First-principles data

formula  case  method  remark  result
zircon (ZrSiO4)  V_Zr-H_i, charge -1, C1 symmetry, atom: the defect's O, with 1 O, 1 Si and 1 Zr as neighbours  r2SCAN  -  Einstein frequency along the stiffest axis (all other atoms fixed) 691 cm⁻¹; middle principal Einstein frequency of the atom with the rest of the lattice held fixed 609 cm⁻¹; Einstein wavenumber along the softest principal axis (all other atoms fixed) 319 cm⁻¹
amorphous multicomponent oxide with In, Ga and Zn cations in a mole ratio of 5:1:3  O atom (neighbours Ga at 1.81 Å (which has 3 O), Zn at 1.97 Å (4 O), In at 2.09 Å (6 O); 1.98 Å from the defect) at an O vacancy holding one H (charge -1; as H on metal; the missing O was bonded to 1 In, 1 Ga and 1 Zn; nearest metals Zn at 1.5 Å, In at 2.1 Å, Ga at 2.5 Å, Zn at 3.3 Å and Zn at 3.4 Å)  HSE06 on r2SCAN geometries  such values missed their lab check; a learned potential made the glass; it may ionize in a larger cell; metals trap two of the electrons, and in HSE06 such forms are almost never as stable as charge +1  C_Q(¹⁷O) 4.22 MHz; asymmetry parameter η of the electric field gradient tensor 0.46